Computed values

Formula & Symmetry & Case & Theory & Work function [eV] \\
\hline
VRhNiZn & P4mm & (110) face, thickness t = 7.7 Å & HSE & 4.78 \\
TiTa$_2$Ru$_4$Al & R-3m & (11-20) face, thickness t = 8.7 Å & r²SCAN & 4.64 \\
MgScNi & - & thin (001)-oriented layer, about 8 Å thick, orientation given in the ordered crystal's axes, with zinc in place of the outermost magnesium & MS-PBEl & 3.46 \\
V$_2$ZnN & R-3m & (11-20) face, thickness t = 7.1 Å & GGA-PBEsol & 3.81 \\
IrCo$_4$Ag$_3$ & P3m1 & (11-20) face, thickness t = 6.7 Å & r²SCAN & 4.31 \\
Sc4Rh2CuZn & R-3m & (10-10) surface, 5.3 Å film & GGA-PBEsol & 3.45 \\
CaMg2Cu4 & - & (100) film, about 8 Å thick (on the ordered crystal's own axes) & vdW-DF3-opt1 & 4.03 \\
CoCu$_4$Al$_5$ & C2/m & (100) face, thickness t = 15.0 Å & r²SCAN & 4.17 \\
Mg5Ag4Zn & P4/mmm & (101) surface, 9.8 Å film & MGGAC & 3.71 \\
ZrCo$_4$Ge$_6$ & I-42m & (001) face, thickness t = 12.8 Å & N12 & 4.60 \\
AuAl$_8$ & I4/mmm & (001) face, thickness t = 8.0 Å & DFT-LDA & 4.58 \\
Zr3B4 & Immm & (010) surface, 8.8 Å film & GGA-PBEsol & 4.14 \\